DFT results

With PBEsol+DMFT, we obtain for the (101) FeCo<sub>2</sub>Al<sub>3</sub> surface (No. 123) (8.0 Å film) a largest local d moment surviving at long times in the paramagnet of 1.538 Bohr magnetons, a highest instantaneous on-site magnetic moment of the d electrons of 2.190 Bohr magnetons and a quasiparticle mass renormalisation of 2.703. Calculations on CsRb3Te2Cl8Br4 (P-4m2) with PBEsol yield a hole effective mass m<sub>h</sub>* harmonically averaged over directions of 1.305 mₑ, a largest normal-mode wavenumber at the simulation cell's Brillouin-zone center of 270.9 cm-1 and an energy of mixing ΔE<sub>mix</sub> (reference states: Cs<sub>2</sub>TeCl<sub>4</sub>Br<sub>2</sub> and Rb<sub>2</sub>TeCl<sub>4</sub>Br<sub>2</sub>, both in space group I4/mmm) of 0.562 meV atom⁻¹. With WC, we obtain for a nickel-for-aluminum substitution (Ni<sub>Al</sub>) (site 2 of 3) in SrGa<sub>2</sub>Al<sub>6</sub> (No. 123) (1 in 24) (remark: doubtful: it includes the strain energy of another functional's geometry) a substitutional energy of -0.61 eV. Calculations on the (110) Al<sub>2</sub>NP surface (No. 26) (9.0 Å film) with HSE06 yield a mean nearest-neighbour distance of 1.956 Å, a geometric slab thickness excluding atomic radii of 7.828 Å and a smallest interatomic separation of 1.763 Å.